| crystal | case | theory | remark | result |
|---|---|---|---|---|
| a-GaZnO (Ga:Zn = 1:2) | O atom (bonded to 2 Ga and 1 Zn; 3.57 Å from the defect) at interstitial H (charge +1; as a hydroxyl; nearest metals Zn at 2.4 Å, Zn at 2.5 Å, Ga at 2.6 Å, Zn at 2.7 Å and Ga at 3.4 Å) | LAK on r²SCAN geometries | such values missed their lab check; a learned potential made the glass; includes a lasting rearrangement of the glass | ¹⁷O NMR quadrupolar coupling parameter C_Q 4.73 MHz |
| a-InGaO (In:Ga = 3:1) | O atom (bonded to 4 In; 3.83 Å from the defect) at interstitial H (charge +1; as a hydroxyl; nearest metals In at 2.5 Å, In at 2.7 Å, In at 2.9 Å, In at 3.0 Å and In at 3.1 Å) | LAK on r²SCAN geometries | such values missed their lab check; a learned potential made the glass | ¹⁷O NMR quadrupolar coupling parameter C_Q 1.25 MHz |
| a-InZnO (In:Zn = 1:5) | O atom (bonded to 1 In and 3 Zn; 3.20 Å from the defect) at interstitial H (charge -1; as a hydroxyl; nearest metals Zn at 2.4 Å, Zn at 2.4 Å, Zn at 2.4 Å, Zn at 2.6 Å and Zn at 2.7 Å) | HSE06 on r²SCAN geometries | such values missed their lab check; a learned potential made the glass; metals trap two of the electrons, and in HSE06 such forms are almost never as stable as charge +1; includes a lasting rearrangement of the glass | ¹⁷O NMR quadrupolar coupling parameter C_Q 1.90 MHz |
| a-InGaO (In:Ga = 1:1) | O atom (bonded to 1 In and 2 Ga; 2.52 Å from the defect) at an O vacancy (charge +2; the missing O was bonded to 1 In and 2 Ga; nearest metals Ga at 2.2 Å, Ga at 2.3 Å, In at 2.5 Å, Ga at 2.8 Å and Ga at 3.6 Å) | HSE06 on r²SCAN geometries | such values missed their lab check; a learned potential made the glass | ¹⁷O NMR quadrupolar coupling parameter C_Q 6.73 MHz |
| amorphous In-Zn oxide (In:Zn = 1:1) | O atom (neighbours Zn at 1.89 Å (which has 3 O), Zn at 1.99 Å (4 O), Zn at 2.10 Å (6 O), In at 2.19 Å (6 O); 2.65 Å from the defect) at an O vacancy (charge 0; the missing O was bonded to 1 In and 3 Zn; nearest metals In at 1.9 Å, Zn at 2.0 Å, Zn at 2.3 Å, Zn at 2.4 Å and In at 2.9 Å) | r2SCAN | such values missed their lab check; a learned potential made the glass; it may ionize in a larger cell; the sign means little, as η is near 1 | ¹⁷O NMR quadrupolar coupling parameter C_Q 2.89 MHz; quadrupole asymmetry parameter η 0.86 |
| amorphous InGaZnO_x (In/Ga/Zn molar ratio 1/3/6) | O atom (bonded to 1 In, 1 Ga and 2 Zn; 2.67 Å from the defect) at an O vacancy (charge 0; the missing O was bonded to 1 In, 1 Ga and 2 Zn; nearest metals In at 1.6 Å, Ga at 1.9 Å, Zn at 2.1 Å, Zn at 2.1 Å and Zn at 3.5 Å) | HSE06 on r²SCAN geometries | such values missed their lab check; a learned potential made the glass | ¹⁷O NMR quadrupolar coupling parameter C_Q -2.12 MHz |
| a-InGaO (In:Ga = 2:1) | O atom (bonded to 3 In; 3.87 Å from the defect) at an O vacancy (charge +2; the missing O was bonded to 1 In and 2 Ga; nearest metals Ga at 2.6 Å, In at 2.7 Å, In at 2.9 Å, Ga at 2.9 Å and Ga at 3.5 Å) | r2SCAN | such values missed their lab check; a learned potential made the glass; includes a lasting rearrangement of the glass | ¹⁷O NMR quadrupolar coupling parameter C_Q 4.33 MHz; quadrupole asymmetry parameter η 0.62 |
| amorphous InGaZnO4 of low density (4.75 g/cm³) | O atom (bonded to 2 In and 1 Ga; 3.16 Å from the defect) at interstitial H (charge -1; as a hydroxyl; nearest metals Zn at 2.6 Å, Zn at 2.7 Å, In at 3.0 Å, Ga at 3.5 Å and In at 3.8 Å) | LAK on r²SCAN geometries | such values missed their lab check; a learned potential made the glass; the structure isn't a minimum in HSE06; metals trap two of the electrons, and in HSE06 such forms are almost never as stable as charge +1; includes a lasting rearrangement of the glass | ¹⁷O NMR quadrupolar coupling parameter C_Q 4.29 MHz |
| amorphous InGaZnO_x (In/Ga/Zn molar ratio 5/1/6) | O atom (bonded to 4 Zn; 3.32 Å from the defect) at an O vacancy (charge 0; the missing O was bonded to 1 In and 3 Zn; nearest metals In at 1.8 Å, Zn at 1.9 Å, Zn at 2.1 Å, Zn at 2.7 Å and Zn at 3.7 Å) | r2SCAN | such values missed their lab check; a learned potential made the glass | ¹⁷O NMR quadrupolar coupling parameter C_Q 2.75 MHz; quadrupole asymmetry parameter η 0.65 |
| a-InZnO (In:Zn = 5:1) | O atom (bonded to 1 In and 3 Zn; 3.93 Å from the defect) at an O vacancy (charge +2; the missing O was bonded to 4 In; nearest metals In at 2.0 Å, In at 2.5 Å, In at 2.9 Å, In at 3.0 Å and Zn at 3.2 Å) | HSE06 on r²SCAN geometries | such values missed their lab check; a learned potential made the glass; includes a lasting rearrangement of the glass | ¹⁷O NMR quadrupolar coupling parameter C_Q 2.45 MHz |
| Ga2O3 in the amorphous phase | O atom (bonded to 2 Ga; 3.52 Å from the defect) at an O vacancy (charge 0; the missing O was bonded to 3 Ga; nearest metals Ga at 2.1 Å, Ga at 2.1 Å, Ga at 2.3 Å, Ga at 3.0 Å and Ga at 3.2 Å) | HSE06 on r²SCAN geometries | such values missed their lab check; a learned potential made the glass | ¹⁷O NMR quadrupolar coupling parameter C_Q -6.21 MHz |
| amorphous Ga-Zn oxide (Ga:Zn = 5:1) | O atom (bonded to 2 Ga and 1 Zn; 3.93 Å from the defect) at interstitial H (charge -1; as a hydroxyl; nearest metals Ga at 2.5 Å, Ga at 2.8 Å, Ga at 2.8 Å, Ga at 2.8 Å and Zn at 3.2 Å) | HSE06 on r²SCAN geometries | such values missed their lab check; a learned potential made the glass; metals trap two of the electrons | ¹⁷O NMR quadrupolar coupling parameter C_Q 6.48 MHz |
| amorphous InGaZnO_x (In/Ga/Zn molar ratio 2/1/3) | O atom (bonded to 2 In and 2 Zn; 2.65 Å from the defect) at an O vacancy (charge +2; the missing O was bonded to 2 Ga and 2 Zn; nearest metals Ga at 2.1 Å, Zn at 2.2 Å, Zn at 2.4 Å, Ga at 2.4 Å and Zn at 3.2 Å) | LAK on r²SCAN geometries | such values missed their lab check; a learned potential made the glass | ¹⁷O NMR quadrupolar coupling parameter C_Q 1.21 MHz |
| amorphous InGaZnO_x (In/Ga/Zn molar ratio 1/1/2) | O atom (bonded to 3 In and 1 Zn; 3.14 Å from the defect) at interstitial H (charge -1; as H on metal; nearest metals Ga at 1.7 Å, Zn at 2.2 Å, In at 2.2 Å, Zn at 2.8 Å and In at 3.1 Å) | HSE06 on r²SCAN geometries | such values missed their lab check; a learned potential made the glass; usually not the lowest form at this charge | ¹⁷O NMR quadrupolar coupling parameter C_Q 0.88 MHz |
| amorphous InGaZnO_x (In/Ga/Zn molar ratio 10/1/1) | O atom (bonded to 4 In; 2.77 Å from the defect) at interstitial H (charge +1; as a hydroxyl; nearest metals In at 2.5 Å, In at 2.6 Å, In at 2.6 Å, In at 2.7 Å and In at 3.2 Å) | r2SCAN | such values missed their lab check; a learned potential made the glass | ¹⁷O NMR quadrupolar coupling parameter C_Q 3.57 MHz; quadrupole asymmetry parameter η 0.25 |
| a-GaZnO (Ga:Zn = 1:5) | O atom (bonded to 4 Zn; 3.43 Å from the defect) at interstitial H (charge +1; as a hydroxyl; nearest metals Zn at 2.4 Å, Zn at 2.4 Å, Zn at 2.5 Å, Zn at 2.5 Å and Zn at 2.7 Å) | HSE06 on r²SCAN geometries | such values missed their lab check; a learned potential made the glass | ¹⁷O NMR quadrupolar coupling parameter C_Q -2.77 MHz |
| a-GaZnO (Ga:Zn = 2:1) | O atom (bonded to 1 Ga and 2 Zn at 1.86 to 2.00 Å), pristine, quenched model 3 | r2SCAN | such values missed their lab check; a learned potential made the glass | ¹⁷O NMR quadrupolar coupling parameter C_Q 4.41 MHz; quadrupole asymmetry parameter η 0.52 |
| a-InGaO (In:Ga = 1:2) | O atom (bonded to 1 In and 2 Ga at 1.85 to 2.16 Å) (the lower in coupling of 2 such), pristine, quenched model 6 | HSE06 on r²SCAN geometries | such values missed their lab check; a learned potential made the glass | ¹⁷O NMR quadrupolar coupling parameter C_Q 3.38 MHz |
| amorphous InGaZnO_x (In/Ga/Zn molar ratio 1/4/1) | O atom (bonded to 3 Ga; 2.68 Å from the defect) (the lower in coupling of 2 such) at an O vacancy holding one H (charge +1; as H on metal; the missing O was bonded to 1 In and 2 Ga; nearest metals Ga at 1.8 Å, Ga at 1.9 Å, In at 2.4 Å, Ga at 3.2 Å and Ga at 3.5 Å) | LAK on r²SCAN geometries | such values missed their lab check; a learned potential made the glass | ¹⁷O NMR quadrupolar coupling parameter C_Q 5.65 MHz |
| amorphous InGaZnO_x (In/Ga/Zn molar ratio 2/1/2) | O atom (bonded to 2 In and 1 Ga at 1.82 to 2.18 Å), pristine, quenched model 6 | HSE06 on r²SCAN geometries | such values missed their lab check; a learned potential made the glass | ¹⁷O NMR quadrupolar coupling parameter C_Q 5.00 MHz |
| a-GaZnO (Ga:Zn = 1:1) | O atom (bonded to 1 Ga and 2 Zn; 3.07 Å from the defect) at an O vacancy holding one H (charge -1; as H on metal; the missing O was bonded to 1 Ga and 2 Zn; nearest metals Ga at 1.7 Å, Zn at 2.0 Å, Zn at 2.3 Å, Zn at 2.8 Å and Ga at 3.6 Å) | HSE06 on r²SCAN geometries | such values missed their lab check; a learned potential made the glass; it may ionize in a larger cell; metals trap two of the electrons | ¹⁷O NMR quadrupolar coupling parameter C_Q 3.76 MHz |
| a-InGaO (In:Ga = 1:5) | O atom (bonded to 1 In and 2 Ga; 3.68 Å from the defect) at interstitial H (charge -1; as H on metal; nearest metals Ga at 1.6 Å, Ga at 1.7 Å, Ga at 2.7 Å, Ga at 3.1 Å and Ga at 3.1 Å) | r2SCAN | such values missed their lab check; a learned potential made the glass; usually not the lowest form at this charge | ¹⁷O NMR quadrupolar coupling parameter C_Q 5.53 MHz; quadrupole asymmetry parameter η 0.76 |
| a-InZnO (In:Zn = 2:1) | O atom (bonded to 2 In and 1 Zn at 1.88 to 2.07 Å), pristine, quenched model 4 | r2SCAN | such values missed their lab check; a learned potential made the glass | ¹⁷O NMR quadrupolar coupling parameter C_Q 5.22 MHz; quadrupole asymmetry parameter η 0.13 |
| amorphous In-Ga-Zn oxide (In:Ga:Zn = 1:2:1) | O atom (bonded to 3 In and 1 Ga; 3.22 Å from the defect) at an O vacancy (charge +2; the missing O was bonded to 1 In, 1 Ga and 1 Zn; nearest metals In at 2.1 Å, Zn at 2.3 Å, Ga at 2.6 Å, Ga at 3.7 Å and Ga at 3.9 Å) | r2SCAN | such values missed their lab check; a learned potential made the glass | ¹⁷O NMR quadrupolar coupling parameter C_Q -3.44 MHz; quadrupole asymmetry parameter η 0.35 |
| amorphous InGaZnO_x (In/Ga/Zn molar ratio 3/2/1) | O atom (bonded to 2 In and 1 Ga at 1.83 to 2.20 Å), pristine, quenched model 8 | HSE06 on r²SCAN geometries | such values missed their lab check; a learned potential made the glass | ¹⁷O NMR quadrupolar coupling parameter C_Q 4.88 MHz |
| amorphous InGaZnO_x (In/Ga/Zn molar ratio 2/3/1) | O atom (bonded to 2 Ga and 1 Zn; 2.94 Å from the defect) at interstitial H (charge -1; as a hydroxyl; nearest metals Ga at 2.3 Å, Zn at 2.5 Å, In at 2.6 Å, Ga at 3.1 Å and In at 3.1 Å) | r2SCAN | such values missed their lab check; a learned potential made the glass; metals trap two of the electrons, and in HSE06 such forms are almost never as stable as charge +1; includes a lasting rearrangement of the glass | ¹⁷O NMR quadrupolar coupling parameter C_Q -5.44 MHz; quadrupole asymmetry parameter η 0.84 |
| amorphous In-Zn oxide (In:Zn = 1:3) | O atom (bonded to 2 In and 2 Zn; 2.63 Å from the defect) at an O vacancy (charge +2; the missing O was bonded to 1 In and 3 Zn; nearest metals Zn at 2.4 Å, In at 2.4 Å, Zn at 2.5 Å, Zn at 2.7 Å and Zn at 2.9 Å) | LAK on r²SCAN geometries | such values missed their lab check; a learned potential made the glass | ¹⁷O NMR quadrupolar coupling parameter C_Q 4.51 MHz |
| amorphous In-Ga-Zn oxide (In:Ga:Zn = 1:3:2) | O atom (bonded to 3 Ga; to 2 Ga and 1 Zn without the defect; 2.01 Å from the defect) at an O vacancy (charge +2; the missing O was bonded to 2 Ga and 1 Zn; nearest metals Ga at 1.9 Å, Zn at 2.1 Å, Ga at 2.6 Å, Ga at 3.2 Å and Zn at 3.3 Å) | HSE06 on r²SCAN geometries | such values missed their lab check; a learned potential made the glass | ¹⁷O NMR quadrupolar coupling parameter C_Q 6.18 MHz |
| amorphous In-Ga-Zn oxide (In:Ga:Zn = 2:1:1) | O atom (bonded to 1 In, 1 Ga and 1 Zn at 1.81 to 2.05 Å), defect-free, quenched sample 8 | r2SCAN | such values missed their lab check; a learned potential made the glass | ¹⁷O NMR quadrupolar coupling parameter C_Q 4.49 MHz; quadrupole asymmetry parameter η 0.68 |
| a-InZnO (In:Zn = 1:2) | O atom (bonded to 1 In and 3 Zn at 1.96 to 2.13 Å), pristine, quenched model 7 | r2SCAN | such values missed their lab check; a learned potential made the glass | ¹⁷O NMR quadrupolar coupling parameter C_Q 4.69 MHz; quadrupole asymmetry parameter η 0.15 |